Relaxed structures from a DFT study of these cases:
- a 2-atom Mg cluster on hydroxylated α-Al2O3(0001), with 15.3 bridging OH per nm²
- a single Mg adatom on hydroxylated α-Al2O3(0001), with 15.3 bridging OH per nm²
- a 3-atom Mg cluster on hydroxylated α-Al2O3(0001), with 15.3 bridging OH per nm²
- a 4-atom Mg cluster on hydroxylated α-Al2O3(0001), with 15.3 bridging OH per nm²
- a 5-atom Mg cluster on hydroxylated α-Al2O3(0001), with 15.3 bridging OH per nm²
- a 6-atom Mg cluster on hydroxylated α-Al2O3(0001), with 15.3 bridging OH per nm²

They can include metastable forms and reference structures, such as a clean host or a free molecule. Learned potentials proposed many of the starting structures, and made any amorphous part.

A slab (Al49H21Mg2O84), relaxed in r2SCAN+rVV10 with the first 35 atoms held:
156
Lattice="12.5758 0 0 -6.2879 10.891 0 0 0 26" pbc="T T F"
Al 0.001 0 2
Al 8.085 1.556 2
Al 3.594 3.112 2
Al -0.897 4.668 2
Al 7.187 6.224 2
Al 2.696 7.78 2
Al -1.796 9.336 2
O 11.002 0.59 2.137
O 1.299 1.069 2.137
O 3.871 1.453 2.137
O 6.511 2.146 2.137
O 9.383 2.625 2.137
O -0.621 3.009 2.137
O 2.019 3.702 2.137
O 4.892 4.181 2.137
O 7.464 4.565 2.137
O -2.472 5.258 2.137
O 0.401 5.737 2.137
O 2.972 6.121 2.137
O 5.612 6.814 2.137
O -4.091 7.293 2.137
O -1.519 7.677 2.137
O 1.121 8.369 2.137
O 3.994 8.848 2.137
O 6.565 9.233 2.137
O -3.37 9.925 2.137
O -0.498 10.404 2.137
O 2.074 10.788 2.137
Al 5.39 1.038 3.002
Al 0.899 2.594 3.002
Al 8.984 4.149 3.002
Al 4.492 5.705 3.002
Al 0.001 7.261 3.002
Al -4.49 8.817 3.002
Al 3.594 10.373 3.002
Al 2.696 0.517 3.281
Al 10.779 2.074 3.28
Al 6.289 3.63 3.281
Al 1.798 5.19 3.28
Al -2.693 6.745 3.281
Al 5.39 8.299 3.282
Al 0.898 9.854 3.283
O 4.272 0.065 4.284
O 6.785 0.557 4.278
O 9.597 0.937 4.283
O -0.216 1.621 4.282
O 2.295 2.115 4.279
O 5.103 2.486 4.278
O 7.87 3.176 4.282
O 10.384 3.669 4.28
O 0.613 4.043 4.276
O 3.377 4.735 4.276
O 5.894 5.225 4.277
O 8.701 5.597 4.282
O -1.115 6.291 4.277
O 1.401 6.786 4.276
O 4.212 7.158 4.276
O 6.974 7.843 4.284
O -3.094 8.337 4.28
O -0.285 8.714 4.279
O 2.482 9.403 4.281
O 4.993 9.897 4.278
O -4.776 10.269 4.281
Al 3.593 3.114 5.144
Al -0.897 4.674 5.142
Al 6.289 10.887 5.149
Al 8.078 1.551 5.154
Al 7.188 6.219 5.152
Al 2.701 7.782 5.157
Al -1.796 9.333 5.16
Al 5.379 1.032 5.617
Al 0.903 2.595 5.602
Al 8.983 4.152 5.609
Al 4.495 5.711 5.606
Al 0.007 7.275 5.612
Al -4.493 8.808 5.617
Al 3.585 10.372 5.616
O 4.706 4.07 6.447
O 0.232 5.632 6.447
O 8.357 0.129 6.465
O 11.184 0.481 6.472
O 1.1 0.967 6.477
O 3.851 1.679 6.468
O 6.69 2.032 6.464
O 9.193 2.533 6.48
O -0.614 3.221 6.468
O 2.201 3.601 6.463
O 7.465 4.775 6.475
O -2.275 5.135 6.473
O 2.984 6.36 6.451
O 5.808 6.695 6.462
O 8.31 7.168 6.472
O -1.52 7.899 6.459
O 1.312 8.269 6.464
O 3.818 8.748 6.47
O 6.559 9.45 6.467
O -3.194 9.809 6.467
O -0.694 10.298 6.474
Al 2.685 0.512 7.383
Al 10.769 2.079 7.369
Al 6.263 3.613 7.385
Al 1.83 5.232 7.389
Al -2.667 6.736 7.384
Al 5.4 8.278 7.404
Al 0.893 9.857 7.41
Al 8.06 1.576 7.732
Al 3.572 3.147 7.705
Al -0.818 4.675 7.699
Al 7.181 6.222 7.72
Al 2.685 7.822 7.737
Al -1.831 9.355 7.744
Al 6.244 10.878 7.721
O 4.03 0.004 8.619
O 6.928 0.453 8.602
O 9.615 1.14 8.565
O -0.412 1.56 8.638
H 0.465 1.973 8.552
O 2.367 2.07 8.607
O 5.076 2.64 8.559
O 7.585 3.069 8.647
O 0.686 4.323 8.621
O 3.199 4.675 8.59
O 6.026 5.109 8.582
H 3.953 5.285 8.632
O 8.73 5.694 8.609
O -1.282 6.189 8.595
O 1.54 6.703 8.571
H -0.543 6.825 8.633
O 4.224 7.323 8.567
O 6.784 7.739 8.622
O -2.955 8.196 8.592
O -0.287 8.893 8.566
O 2.273 9.339 8.626
O 5.133 9.768 8.613
O -4.781 10.465 8.565
H 4.787 0.614 8.66
O -1.935 3.568 8.659
H 7.541 8.348 8.658
H 3.021 9.957 8.663
H 8.171 3.821 8.775
H 9.842 4.11 8.755
H 1.163 3.525 8.873
H 1.755 6.36 9.442
H 7.238 0.19 9.472
H 9.732 1.288 9.514
H 2.683 1.805 9.477
H 5.272 2.845 9.473
H 6.273 4.896 9.484
H 8.842 6.063 9.501
H 4.38 7.536 9.487
H -2.691 7.98 9.503
H -0.131 8.997 9.506
H 5.453 9.541 9.489
H -4.593 10.594 9.495
Mg -1.076 2.836 10.516
Mg -1.597 5.989 11.324

A slab (Al49H21Mg2O84), relaxed in r2SCAN+rVV10 with the first 35 atoms held:
156
Lattice="12.5758 0 0 -6.2879 10.891 0 0 0 26" pbc="T T F"
Al 0.001 0 2
Al 8.085 1.556 2
Al 3.594 3.112 2
Al -0.897 4.668 2
Al 7.187 6.224 2
Al 2.696 7.78 2
Al -1.796 9.336 2
O 11.002 0.59 2.137
O 1.299 1.069 2.137
O 3.871 1.453 2.137
O 6.511 2.146 2.137
O 9.383 2.625 2.137
O -0.621 3.009 2.137
O 2.019 3.702 2.137
O 4.892 4.181 2.137
O 7.464 4.565 2.137
O -2.472 5.258 2.137
O 0.401 5.737 2.137
O 2.972 6.121 2.137
O 5.612 6.814 2.137
O -4.091 7.293 2.137
O -1.519 7.677 2.137
O 1.121 8.369 2.137
O 3.994 8.848 2.137
O 6.565 9.233 2.137
O -3.37 9.925 2.137
O -0.498 10.404 2.137
O 2.074 10.788 2.137
Al 5.39 1.038 3.002
Al 0.899 2.594 3.002
Al 8.984 4.149 3.002
Al 4.492 5.705 3.002
Al 0.001 7.261 3.002
Al -4.49 8.817 3.002
Al 3.594 10.373 3.002
Al 2.694 0.518 3.282
Al 10.783 2.075 3.28
Al 6.288 3.633 3.281
Al 1.796 5.186 3.28
Al -2.695 6.743 3.283
Al 5.393 8.298 3.282
Al 0.898 9.854 3.28
O 4.278 0.069 4.283
O 6.788 0.564 4.282
O 9.599 0.932 4.276
O -0.214 1.619 4.278
O 2.301 2.115 4.276
O 5.107 2.49 4.284
O 7.864 3.176 4.284
O 10.38 3.669 4.277
O 0.613 4.044 4.276
O 3.377 4.737 4.279
O 5.891 5.226 4.279
O 8.698 5.597 4.28
O -1.114 6.288 4.28
O 1.398 6.783 4.278
O 4.207 7.155 4.28
O 6.973 7.842 4.28
O -3.089 8.337 4.279
O -0.285 8.715 4.282
O 2.478 9.402 4.28
O 4.993 9.893 4.275
O -4.771 10.265 4.277
Al 8.089 1.557 5.139
Al 3.591 3.116 5.146
Al 2.695 7.779 5.148
Al -0.899 4.665 5.151
Al 7.188 6.224 5.157
Al -1.799 9.337 5.156
Al -6.281 10.885 5.156
Al 5.384 1.046 5.614
Al 0.895 2.586 5.61
Al 8.982 4.151 5.615
Al 4.489 5.713 5.614
Al -0.006 7.258 5.608
Al -4.485 8.814 5.621
Al 3.603 10.37 5.607
O 2.2 3.596 6.449
O 8.356 0.126 6.451
O 11.192 0.47 6.46
O 1.118 0.954 6.456
O 3.873 1.679 6.48
O 6.682 2.036 6.505
O 9.198 2.514 6.463
O -0.625 3.226 6.458
O 4.7 4.079 6.465
O 7.462 4.781 6.472
O -2.289 5.141 6.466
O 0.208 5.63 6.467
O 2.961 6.349 6.47
O 5.8 6.701 6.466
O 8.307 7.179 6.47
O -1.516 7.891 6.471
O 1.303 8.259 6.463
O 3.813 8.739 6.459
O 6.567 9.45 6.46
O -3.17 9.812 6.469
O -0.68 10.312 6.474
Al 2.69 0.51 7.402
Al 10.801 2.056 7.399
Al 6.276 3.653 7.388
Al 1.783 5.189 7.38
Al -2.686 6.731 7.416
Al 5.4 8.294 7.398
Al 0.904 9.864 7.357
Al 12.569 0.007 7.732
Al 8.109 1.565 7.694
Al 3.547 3.132 7.708
Al -0.936 4.65 7.722
Al 7.179 6.251 7.734
Al 2.687 7.814 7.714
Al -1.788 9.326 7.731
O 9.628 1.084 8.547
H 4.859 0.594 8.602
O -0.411 1.534 8.612
O 2.422 2.008 8.574
H 0.354 2.133 8.646
O 10.511 3.531 8.596
O 0.623 4.228 8.552
O 3.15 4.674 8.606
O 6.043 5.123 8.596
H 3.892 5.303 8.631
O 8.712 5.76 8.578
O -1.329 6.16 8.638
O 1.498 6.729 8.619
O 4.205 7.321 8.572
O 6.762 7.765 8.623
O -2.924 8.222 8.596
O -0.235 9.035 8.61
O 2.286 9.354 8.585
O 5.14 9.776 8.6
H 3.053 9.951 8.622
O -4.751 10.433 8.563
O -2.187 10.877 8.631
O 6.977 0.515 8.687
O 5.085 2.732 8.656
O 7.654 3.063 8.653
H 8.391 3.698 8.746
H -0.502 6.654 8.664
H 7.5 8.396 8.67
H 0.169 8.251 8.989
H 1.062 10.837 9.379
H 9.771 1.251 9.482
H 2.619 1.797 9.497
H -1.758 3.28 9.471
H 4.955 3.256 9.467
H 0.807 4.361 9.482
H 6.309 4.917 9.502
H 8.872 5.976 9.499
H 1.859 6.439 9.462
H 4.384 7.547 9.485
H -2.7 8.062 9.519
H 5.475 9.537 9.468
H -4.577 10.579 9.507
Mg 6.688 2.068 10.371
Mg -2.269 10.889 11.048

A slab (Al49H21Mg2O84), relaxed in r2SCAN+rVV10 with the first 35 atoms held:
156
Lattice="12.5758 0 0 -6.2879 10.891 0 0 0 26" pbc="T T F"
Al 0.001 0 2
Al 8.085 1.556 2
Al 3.594 3.112 2
Al -0.897 4.668 2
Al 7.187 6.224 2
Al 2.696 7.78 2
Al -1.796 9.336 2
O 11.002 0.59 2.137
O 1.299 1.069 2.137
O 3.871 1.453 2.137
O 6.511 2.146 2.137
O 9.383 2.625 2.137
O -0.621 3.009 2.137
O 2.019 3.702 2.137
O 4.892 4.181 2.137
O 7.464 4.565 2.137
O -2.472 5.258 2.137
O 0.401 5.737 2.137
O 2.972 6.121 2.137
O 5.612 6.814 2.137
O -4.091 7.293 2.137
O -1.519 7.677 2.137
O 1.121 8.369 2.137
O 3.994 8.848 2.137
O 6.565 9.233 2.137
O -3.37 9.925 2.137
O -0.498 10.404 2.137
O 2.074 10.788 2.137
Al 5.39 1.038 3.002
Al 0.899 2.594 3.002
Al 8.984 4.149 3.002
Al 4.492 5.705 3.002
Al 0.001 7.261 3.002
Al -4.49 8.817 3.002
Al 3.594 10.373 3.002
Al 2.695 0.519 3.281
Al 10.781 2.075 3.28
Al 6.288 3.629 3.279
Al 1.796 5.186 3.281
Al -2.691 6.743 3.28
Al 5.389 8.301 3.279
Al 0.898 9.854 3.279
O 4.276 0.066 4.28
O 6.788 0.56 4.275
O 9.598 0.933 4.278
O -0.215 1.621 4.279
O 2.298 2.113 4.276
O 5.105 2.491 4.279
O 7.868 3.179 4.283
O 10.381 3.671 4.277
O 0.615 4.042 4.276
O 3.38 4.736 4.282
O 5.89 5.232 4.283
O 8.698 5.599 4.278
O -1.114 6.288 4.277
O 1.402 6.781 4.275
O 4.211 7.157 4.284
O 6.965 7.844 4.284
O -3.095 8.338 4.279
O -0.284 8.711 4.274
O 2.482 9.402 4.277
O 4.993 9.894 4.279
O -4.776 10.265 4.28
Al 7.19 6.226 5.135
Al 2.692 7.781 5.143
Al 0.001 0.002 5.154
Al 8.086 1.552 5.151
Al 3.59 3.11 5.151
Al -0.894 4.665 5.156
Al -1.793 9.333 5.155
Al 5.384 1.032 5.609
Al 0.896 2.593 5.616
Al 8.989 4.146 5.609
Al 4.484 5.71 5.614
Al -0.003 7.257 5.611
Al -4.487 8.824 5.613
Al 3.592 10.378 5.612
O 1.307 8.262 6.447
O 8.358 0.121 6.461
O 11.191 0.477 6.465
O 1.118 0.96 6.465
O 3.874 1.681 6.465
O 6.693 2.03 6.461
O 9.194 2.517 6.465
O -0.625 3.23 6.462
O 2.207 3.59 6.46
O 4.714 4.086 6.468
O 7.451 4.788 6.462
O -2.288 5.146 6.46
O 0.214 5.625 6.455
O 2.975 6.346 6.475
O 5.782 6.7 6.513
O 8.297 7.185 6.462
O -1.521 7.902 6.457
O 3.809 8.742 6.466
O 6.568 9.45 6.47
O -3.183 9.815 6.467
O -0.683 10.296 6.462
Al 2.704 0.516 7.405
Al 10.782 2.073 7.397
Al 6.283 3.612 7.355
Al 1.784 5.178 7.406
Al -2.67 6.744 7.396
Al 5.385 8.326 7.378
Al 0.896 9.851 7.391
Al -0.007 0.035 7.73
Al 8.063 1.572 7.725
Al 3.57 3.128 7.722
Al -0.918 4.683 7.731
Al 7.213 6.229 7.684
Al 2.655 7.784 7.7
Al -1.817 9.355 7.732
O 6.93 0.45 8.598
O 9.6 1.098 8.567
O -0.427 1.546 8.624
O 2.444 2 8.596
O 5.125 2.705 8.57
O 7.663 3.121 8.601
O 10.515 3.557 8.598
H 8.448 3.699 8.614
O 0.616 4.212 8.576
O 3.152 4.64 8.612
O 8.731 5.768 8.55
O -1.315 6.212 8.613
O 1.524 6.675 8.569
O -2.954 8.225 8.598
O -0.272 8.882 8.556
O 2.278 9.315 8.61
O 5.152 9.789 8.598
H 3.006 9.959 8.623
O -4.764 10.428 8.572
O -2.215 10.877 8.625
H 4.831 0.592 8.665
H 0.312 2.178 8.671
O 6.11 5.168 8.739
H 3.874 5.272 8.704
H -0.55 6.811 8.651
O 4.2 7.395 8.68
O 6.759 7.729 8.652
H 7.502 8.357 8.746
H 6.65 4.657 9.365
H 4.026 7.985 9.434
H 7.259 0.188 9.461
H 9.781 1.31 9.483
H 2.756 1.768 9.474
H 5.258 2.959 9.484
H -1.719 3.314 9.462
H 0.803 4.439 9.494
H 8.886 5.951 9.479
H 1.731 6.464 9.493
H -2.626 7.961 9.461
H -0.085 9.043 9.481
H 5.445 9.587 9.495
H -4.601 10.646 9.491
Mg 5.74 6.713 10.277
Mg 2.978 5.752 11.855

A slab (Al49H21Mg2O84), relaxed in r2SCAN+rVV10 with the first 35 atoms held:
156
Lattice="12.5758 0 0 -6.2879 10.891 0 0 0 26" pbc="T T F"
Al 0.001 0 2
Al 8.085 1.556 2
Al 3.594 3.112 2
Al -0.897 4.668 2
Al 7.187 6.224 2
Al 2.696 7.78 2
Al -1.796 9.336 2
O 11.002 0.59 2.137
O 1.299 1.069 2.137
O 3.871 1.453 2.137
O 6.511 2.146 2.137
O 9.383 2.625 2.137
O -0.621 3.009 2.137
O 2.019 3.702 2.137
O 4.892 4.181 2.137
O 7.464 4.565 2.137
O -2.472 5.258 2.137
O 0.401 5.737 2.137
O 2.972 6.121 2.137
O 5.612 6.814 2.137
O -4.091 7.293 2.137
O -1.519 7.677 2.137
O 1.121 8.369 2.137
O 3.994 8.848 2.137
O 6.565 9.233 2.137
O -3.37 9.925 2.137
O -0.498 10.404 2.137
O 2.074 10.788 2.137
Al 5.39 1.038 3.002
Al 0.899 2.594 3.002
Al 8.984 4.149 3.002
Al 4.492 5.705 3.002
Al 0.001 7.261 3.002
Al -4.49 8.817 3.002
Al 3.594 10.373 3.002
Al 2.695 0.522 3.28
Al 10.779 2.075 3.28
Al 6.289 3.631 3.282
Al 1.798 5.187 3.281
Al -2.694 6.741 3.281
Al 5.389 8.297 3.282
Al 0.901 9.855 3.28
O 4.269 0.065 4.283
O 6.787 0.559 4.277
O 9.597 0.932 4.276
O -0.214 1.622 4.279
O 2.298 2.114 4.279
O 5.104 2.487 4.279
O 7.869 3.178 4.28
O 10.382 3.672 4.276
O 0.614 4.044 4.278
O 3.378 4.732 4.279
O 5.891 5.226 4.278
O 8.699 5.604 4.28
O -1.116 6.29 4.283
O 1.398 6.782 4.276
O 4.209 7.154 4.277
O 6.973 7.847 4.285
O -3.093 8.344 4.284
O -0.285 8.71 4.277
O 2.481 9.399 4.277
O 4.995 9.892 4.276
O -4.773 10.268 4.285
Al 12.573 0.002 5.143
Al -1.792 9.338 5.135
Al 8.088 1.553 5.157
Al 3.594 3.113 5.155
Al -0.897 4.664 5.152
Al 7.184 6.221 5.154
Al 2.698 7.777 5.153
Al 5.395 1.044 5.612
Al 0.896 2.6 5.613
Al 8.977 4.143 5.611
Al 4.489 5.705 5.616
Al 0.006 7.258 5.61
Al -4.497 8.821 5.615
Al 3.588 10.37 5.612
O 8.359 0.122 6.457
O 11.187 0.477 6.456
O 1.113 0.961 6.466
O 3.873 1.673 6.466
O 6.698 2.037 6.462
O 9.198 2.517 6.464
O -0.625 3.233 6.463
O 2.207 3.59 6.465
O 4.71 4.072 6.468
O 7.467 4.794 6.467
O -2.291 5.142 6.463
O 0.211 5.629 6.466
O 2.969 6.342 6.462
O 5.799 6.701 6.467
O 8.303 7.2 6.476
O -1.534 7.898 6.463
O 1.307 8.258 6.455
O 3.812 8.739 6.46
O 6.57 9.456 6.48
O -3.202 9.811 6.513
O -0.686 10.294 6.455
Al 2.692 0.548 7.374
Al 10.775 2.073 7.396
Al 6.298 3.626 7.401
Al 1.799 5.184 7.398
Al -2.7 6.725 7.359
Al 5.381 8.29 7.402
Al 0.921 9.856 7.401
Al 12.54 0.009 7.701
Al 8.062 1.57 7.735
Al 3.586 3.145 7.732
Al -0.921 4.686 7.728
Al 7.161 6.239 7.729
Al 2.671 7.796 7.724
Al -1.766 9.34 7.683
O -0.25 8.877 8.544
O 6.918 0.446 8.582
O 9.608 1.099 8.558
O -0.417 1.537 8.609
O 2.451 2.01 8.588
H 0.313 2.179 8.626
O 5.119 2.647 8.568
O 7.666 3.097 8.623
O -2.055 3.563 8.601
O 0.616 4.212 8.569
O 3.165 4.657 8.627
O 6.04 5.106 8.604
O 8.718 5.82 8.573
O -1.322 6.236 8.603
O 1.528 6.671 8.59
H -0.541 6.819 8.616
O 4.206 7.318 8.569
O 6.738 7.748 8.633
O 2.28 9.318 8.608
O 5.139 9.781 8.602
O -2.219 10.85 8.634
H 4.814 0.587 8.719
H 8.428 3.697 8.663
H 3.906 5.286 8.669
O -2.876 8.291 8.747
H 7.472 8.367 8.717
H 3.027 9.935 8.665
O -4.783 10.504 8.692
H -2.337 7.787 9.378
H 1.336 0.205 9.453
H 7.155 0.211 9.489
H 9.768 1.261 9.488
H 2.701 1.809 9.499
H 5.294 2.837 9.49
H -1.731 3.3 9.465
H 0.799 4.416 9.486
H 6.378 4.846 9.464
H 8.859 6.065 9.489
H 1.842 6.441 9.467
H 4.37 7.556 9.482
H -0.074 9.066 9.475
H 5.477 9.548 9.471
Mg -3.233 9.88 10.25
Mg -0.605 10.196 12.045

A slab (Al49H21Mg2O84), relaxed in PBEsol with the first 35 atoms held:
156
Lattice="12.5758 0 0 -6.2879 10.891 0 0 0 26" pbc="T T F"
Al 0.001 0 2
Al 8.085 1.556 2
Al 3.594 3.112 2
Al -0.897 4.668 2
Al 7.187 6.224 2
Al 2.696 7.78 2
Al -1.796 9.336 2
O 11.002 0.59 2.137
O 1.299 1.069 2.137
O 3.871 1.453 2.137
O 6.511 2.146 2.137
O 9.383 2.625 2.137
O -0.621 3.009 2.137
O 2.019 3.702 2.137
O 4.892 4.181 2.137
O 7.464 4.565 2.137
O -2.472 5.258 2.137
O 0.401 5.737 2.137
O 2.972 6.121 2.137
O 5.612 6.814 2.137
O -4.091 7.293 2.137
O -1.519 7.677 2.137
O 1.121 8.369 2.137
O 3.994 8.848 2.137
O 6.565 9.233 2.137
O -3.37 9.925 2.137
O -0.498 10.404 2.137
O 2.074 10.788 2.137
Al 5.39 1.038 3.002
Al 0.899 2.594 3.002
Al 8.984 4.149 3.002
Al 4.492 5.705 3.002
Al 0.001 7.261 3.002
Al -4.49 8.817 3.002
Al 3.594 10.373 3.002
Al 2.695 0.517 3.293
Al 10.779 2.074 3.293
Al 6.289 3.629 3.292
Al 1.798 5.19 3.292
Al -2.693 6.744 3.293
Al 5.39 8.299 3.294
Al 0.898 9.854 3.295
O 4.27 0.068 4.294
O 6.783 0.555 4.287
O 9.599 0.936 4.293
O -0.217 1.622 4.291
O 2.293 2.113 4.288
O 5.105 2.486 4.287
O 7.868 3.178 4.292
O 10.383 3.667 4.289
O 0.616 4.043 4.284
O 3.376 4.738 4.286
O 5.892 5.223 4.285
O 8.704 5.597 4.291
O -1.115 6.293 4.286
O 1.401 6.786 4.285
O 4.214 7.158 4.286
O 6.973 7.844 4.293
O -3.095 8.335 4.29
O -0.282 8.715 4.288
O 2.48 9.406 4.291
O 4.991 9.894 4.288
O -4.774 10.268 4.29
Al 8.078 1.551 5.168
Al 3.592 3.115 5.155
Al -0.897 4.674 5.154
Al 7.189 6.217 5.164
Al 2.701 7.783 5.171
Al -1.796 9.333 5.174
Al 6.288 10.887 5.162
Al 5.377 1.033 5.629
Al 0.9 2.595 5.615
Al 8.985 4.15 5.621
Al 4.494 5.712 5.618
Al 0.007 7.275 5.624
Al -4.494 8.805 5.63
Al 3.585 10.373 5.63
O 8.357 0.13 6.485
O 11.181 0.481 6.494
O 1.098 0.965 6.494
O 3.846 1.681 6.487
O 6.689 2.03 6.483
O 9.192 2.531 6.499
O -0.614 3.221 6.486
O 2.199 3.603 6.481
O 4.707 4.069 6.463
O 7.465 4.773 6.493
O -2.271 5.137 6.488
O 0.235 5.631 6.462
O 2.984 6.363 6.47
O 5.809 6.693 6.48
O 8.312 7.163 6.492
O -1.519 7.902 6.478
O 1.312 8.272 6.484
O 3.819 8.747 6.489
O 6.558 9.449 6.484
O -3.195 9.809 6.486
O -0.696 10.3 6.494
Al 2.681 0.511 7.401
Al 10.77 2.082 7.402
Al 6.262 3.61 7.404
Al 1.831 5.236 7.412
Al -2.661 6.734 7.404
Al 5.402 8.274 7.425
Al 0.891 9.859 7.43
Al 3.57 3.154 7.728
Al -0.811 4.673 7.726
Al 7.182 6.218 7.745
Al 6.237 10.876 7.748
Al 8.06 1.58 7.76
Al 2.684 7.826 7.766
Al -1.838 9.357 7.774
O 6.921 0.454 8.639
O 9.616 1.131 8.606
H 0.489 1.959 8.593
O 2.339 2.084 8.635
O 5.072 2.619 8.586
O 3.207 4.687 8.619
O 6.013 5.106 8.613
H 3.973 5.308 8.645
O 8.737 5.66 8.639
O -1.273 6.197 8.622
O 1.525 6.706 8.601
O 4.227 7.304 8.594
O -2.971 8.188 8.624
O -0.288 8.88 8.595
O 5.126 9.757 8.647
O -4.779 10.452 8.59
O 4.025 0.018 8.651
H 4.79 0.643 8.678
O -0.411 1.559 8.672
O 7.583 3.08 8.68
O -1.949 3.576 8.684
O 0.695 4.317 8.661
H -0.523 6.844 8.65
O 6.792 7.742 8.654
H 7.571 8.348 8.673
O 2.276 9.349 8.661
H 3.035 9.979 8.686
H 1.183 3.487 8.846
H 8.173 3.856 8.771
H 9.826 4.151 8.755
H 7.291 0.158 9.487
H 2.672 1.806 9.507
H 5.276 2.861 9.5
H 6.307 4.864 9.505
H 8.869 6.042 9.541
H 1.758 6.33 9.466
H 4.388 7.545 9.517
H -2.681 7.94 9.534
H -0.129 9.035 9.538
H 5.501 9.501 9.506
H -4.58 10.6 9.525
H 9.742 1.359 9.551
Mg -1.055 2.896 10.567
Mg -1.69 5.992 11.306

A slab (Al49H21Mg2O84), relaxed in rev-vdW-DF2 with the first 35 atoms held:
156
Lattice="12.5758 0 0 -6.2879 10.891 0 0 0 26" pbc="T T F"
Al 0.001 0 2
Al 8.085 1.556 2
Al 3.594 3.112 2
Al -0.897 4.668 2
Al 7.187 6.224 2
Al 2.696 7.78 2
Al -1.796 9.336 2
O 11.002 0.59 2.137
O 1.299 1.069 2.137
O 3.871 1.453 2.137
O 6.511 2.146 2.137
O 9.383 2.625 2.137
O -0.621 3.009 2.137
O 2.019 3.702 2.137
O 4.892 4.181 2.137
O 7.464 4.565 2.137
O -2.472 5.258 2.137
O 0.401 5.737 2.137
O 2.972 6.121 2.137
O 5.612 6.814 2.137
O -4.091 7.293 2.137
O -1.519 7.677 2.137
O 1.121 8.369 2.137
O 3.994 8.848 2.137
O 6.565 9.233 2.137
O -3.37 9.925 2.137
O -0.498 10.404 2.137
O 2.074 10.788 2.137
Al 5.39 1.038 3.002
Al 0.899 2.594 3.002
Al 8.984 4.149 3.002
Al 4.492 5.705 3.002
Al 0.001 7.261 3.002
Al -4.49 8.817 3.002
Al 3.594 10.373 3.002
Al 2.695 0.517 3.301
Al 10.779 2.074 3.301
Al 6.289 3.63 3.3
Al 1.797 5.19 3.3
Al -2.693 6.744 3.301
Al 5.39 8.299 3.302
Al 0.899 9.854 3.302
O 4.269 0.066 4.303
O 6.785 0.556 4.296
O 9.599 0.938 4.302
O -0.218 1.622 4.302
O 2.295 2.112 4.298
O 5.104 2.488 4.297
O 7.867 3.177 4.302
O 10.384 3.666 4.3
O 0.615 4.044 4.296
O 3.375 4.736 4.296
O 5.894 5.223 4.296
O 8.702 5.598 4.301
O -1.117 6.292 4.297
O 1.403 6.785 4.294
O 4.214 7.159 4.296
O 6.972 7.843 4.304
O -3.093 8.335 4.299
O -0.282 8.716 4.297
O 2.48 9.404 4.3
O 4.993 9.894 4.297
O -4.774 10.269 4.3
Al 8.078 1.551 5.181
Al 3.592 3.115 5.171
Al -0.897 4.674 5.173
Al 7.189 6.218 5.179
Al 2.701 7.783 5.186
Al -1.795 9.333 5.186
Al 6.288 10.888 5.177
Al 5.378 1.034 5.645
Al 0.9 2.596 5.633
Al 8.985 4.15 5.638
Al 4.494 5.712 5.635
Al 0.008 7.273 5.64
Al -4.494 8.806 5.646
Al 3.586 10.372 5.646
O 8.355 0.127 6.504
O 11.18 0.483 6.513
O 1.101 0.966 6.514
O 3.848 1.679 6.508
O 6.688 2.033 6.502
O 9.194 2.532 6.52
O -0.614 3.22 6.512
O 2.199 3.603 6.503
O 4.708 4.071 6.485
O 7.465 4.772 6.515
O -2.276 5.135 6.509
O 0.234 5.631 6.484
O 2.983 6.36 6.491
O 5.808 6.696 6.501
O 8.316 7.166 6.514
O -1.518 7.903 6.495
O 1.311 8.272 6.503
O 3.82 8.748 6.511
O 6.558 9.447 6.506
O -3.195 9.81 6.506
O -0.693 10.301 6.511
Al 2.682 0.511 7.428
Al 10.77 2.082 7.43
Al 6.263 3.612 7.431
Al 1.828 5.235 7.441
Al -2.656 6.734 7.426
Al 5.401 8.275 7.454
Al 0.892 9.858 7.453
Al 8.059 1.578 7.782
Al 3.569 3.151 7.756
Al -0.816 4.674 7.761
Al 7.184 6.221 7.772
Al 2.685 7.826 7.793
Al -1.834 9.358 7.795
Al 6.239 10.876 7.773
O 9.612 1.127 8.633
H 0.476 1.97 8.63
O 5.074 2.625 8.619
O 6.015 5.112 8.643
O -1.283 6.199 8.643
O 1.525 6.711 8.632
O 4.226 7.308 8.627
O -0.287 8.882 8.626
O -4.78 10.449 8.622
O 4.032 0.013 8.681
O 6.915 0.457 8.664
H 4.796 0.634 8.718
O -0.412 1.553 8.701
O 2.35 2.078 8.672
O 7.587 3.075 8.71
O -1.944 3.572 8.731
O 0.693 4.326 8.69
O 3.208 4.683 8.651
H 3.971 5.302 8.688
O 8.736 5.668 8.673
H -0.532 6.837 8.695
O 6.793 7.741 8.686
O -2.967 8.195 8.655
H 7.561 8.355 8.719
O 2.276 9.348 8.691
O 5.121 9.764 8.673
H 3.029 9.978 8.729
H 8.183 3.838 8.813
H 9.835 4.143 8.812
H 1.165 3.503 8.915
H 7.257 0.189 9.532
H 2.679 1.81 9.548
H 5.267 2.857 9.538
H 6.282 4.889 9.547
H 1.727 6.358 9.513
H 9.719 1.341 9.582
H 8.862 6.04 9.573
H 4.383 7.535 9.554
H -2.668 7.962 9.559
H -0.121 9.054 9.564
H 5.454 9.539 9.556
H -4.596 10.607 9.559
Mg -1.104 2.826 10.665
Mg -1.707 5.977 11.642
